GAM predicts that Cd3AsCl3 (space group Pm) has an electron effective mass of 0.17 m_e.